Computed values

Task: estimate the DFT-HSE06 result for Li incorporated on the Ga sublattice (LiGa) in zincblende GaP (F-43m) (charge -1, spin 1/2, about C3v symmetry, nucleus: P with 3 Ga at 2.31 to 2.33 Å and 1 Li at 2.33 Å, 3.94 Å from the atom with the most spin, mean of 3 alike) (remark: the isotropic part lacks core polarization).
Answer: ³¹P A-tensor principal component of least magnitude 10.3 MHz, intermediate-magnitude principal value of the ³¹P hyperfine tensor 10.5 MHz and largest-magnitude eigenvalue of A(³¹P) 49.6 MHz